{"formula": "a-Al2O3 with OH coverage of 7.2 nm⁻²", "case": "surface Al atom (bonded to 5 O, and to O of the adsorbate; 1.9 Å below the adsorbate-free surface's top heavy atom) beside intact adsorbed tBuOH, surface coverage 0.90 nm⁻²", "xc": "HSE06 ΔSCF on r2SCAN+rVV10 geometries", "remark": "one small patch, and a learned potential made the glass; the surface is metastable, as it has a lower form; its calibration, in a metal, may not carry over", "core-level Al 2p3/2 binding energy (from the vacuum level of the adsorbate-free surface, calibrated to one measured line) [eV]": 79.96}